Crystal  Case  Method  Remark  E_⊥ in the film (normal to the film plane, negative if opposing P) [MV/cm]
short-circuited TiN(111)/Hf0.5Zr0.5O2(001)/TiN(111) capacitor with a polar Pca2_1 film and Ti-terminated electrodes  8 cation planes thick, ordered alloy, rock-salt TiN strained to fit the film, abrupt single-domain model, polarization counted from cubic fluorite, with 1/6 O added for each outermost cation at its top interface, polarized away from the top interface  TASK on r2SCAN+rVV10 geometries  not checked against measurements; the film became distorted at an interface  -3.3
short-circuited TaN(111)/Hf0.5Zr0.5O2(001)/TaN(111) capacitor with a polar Pca2_1 film and Ta-terminated electrodes  8 cation planes thick, ordered alloy, rock-salt TaN strained to fit the film, abrupt single-domain model, polarization counted from cubic fluorite, with 1 O added for each outermost cation at its top interface, polarized away from the top interface  r2SCAN+rVV10  not checked against measurements  5.2
shorted FeCAP made of (001)-oriented Pca21 HfO2 and Pt(111) electrodes  8 cation planes thick, fcc Pt strained to fit the film, abrupt single-domain model, polarization counted from cubic fluorite  self-consistent HSE06 on r2SCAN+rVV10 geometries  not checked against measurements; the electrode is strained by up to 6.2%; an electrode reconstructed; a hybrid is unreliable in the metal  2.8
a shorted capacitor of wurtzite Al0.75Y0.25N (0001) between Hf-ended HfN(111) electrodes  8 cation planes thick, ordered alloy with zigzag chains of the rarer cation, rock-salt HfN strained to fit the film, abrupt single-domain model  PBEsol on r2SCAN+rVV10 geometries  not checked against measurements  2.6
short-circuited WN(0001)/Hf0.5Zr0.5O2(001)/WN(0001) capacitor with a polar Pca2_1 film and W-terminated electrodes  8 cation planes thick, ordered alloy, NiAs-type WN strained to fit the film, abrupt single-domain model, polarization counted from cubic fluorite  LDA on r2SCAN+rVV10 geometries  not checked against measurements; the electrode is strained by up to 7.2%; sensitive to spin  0.8
shorted capacitor of polar (Pca21) Hf0.5Zr0.5O2 (001) on Ti-ended TiN(111) and under Pd(111)  8 cation planes thick, ordered alloy, rock-salt TiN and fcc Pd strained to fit the film, abrupt single-domain model, polarization counted from cubic fluorite, polarized away from the top interface  LDA on r2SCAN+rVV10 geometries  not checked against measurements; the top electrode is strained by up to 5.4%; the film became distorted at an interface  -8.6
shorted FeCAP made of (001)-oriented Pca21 Hf0.5Zr0.5O2 and W(110) electrodes  8 cation planes thick, ordered alloy, bcc W strained to fit the film, abrupt single-domain model, polarization counted from cubic fluorite, with V in place of all the outermost cations and 1/2 O added for each outermost cation at its top interface, polarized away from the top interface  PBEsol on r2SCAN+rVV10 geometries  not checked against measurements; sensitive to spin  -0.1
a shorted capacitor of wurtzite AlN (0001) between Pt(111) electrodes  8 cation planes thick, fcc Pt strained to fit the film, abrupt single-domain model, with 1/3 N removed and 1/3 O added for each outermost cation at its top interface, polarized toward the top interface  TASK on r2SCAN+rVV10 geometries  not checked against measurements; an electrode reconstructed  -5.1
a shorted capacitor of polar (Pca21) HfO2 (001) between VO2-ended SrVO3(001) electrodes  8 cation planes thick, cubic perovskite SrVO3 strained to fit the film, abrupt single-domain model, polarization counted from cubic fluorite  r2SCAN+rVV10  not checked against measurements; the electrode is strained by up to 7.2%; an electrode reconstructed; sensitive to spin  4.9
shorted FeCAP made of (001)-oriented Pca21 Hf0.5Zr0.5O2 and Rh(111) electrodes  8 cation planes thick, ordered alloy, fcc Rh strained to fit the film, abrupt single-domain model, polarization counted from cubic fluorite  r2SCAN+rVV10  not checked against measurements; the electrode is strained by up to 5.4%  3.2
polar orthorhombic Hf0.5Zr0.5O2(111) thin film (space group Pca2_1) with iridium (111) top and bottom electrodes shorted together  6 cation planes thick, ordered alloy, fcc Ir strained to fit the film, abrupt single-domain model, polarization counted from cubic fluorite, with 1/2 H added for each outermost cation at its top interface, polarized away from the top interface  TASK on r2SCAN+rVV10 geometries  not checked against measurements  0.4
short-circuited CoSi2(001)/Hf0.5Zr0.5O2(001)/CoSi2(001) capacitor with a ferroelectric Pca2_1 film and Si-terminated electrodes  8 cation planes thick, ordered alloy, fluorite-type CoSi2 strained to fit the film, abrupt single-domain model, polarization counted from cubic fluorite, with 1/2 O removed and 1/2 F added for each outermost cation at its top interface, polarized toward the top interface  RPBE on r2SCAN+rVV10 geometries  not checked against measurements; the electrode is strained by up to 5.1%  1.4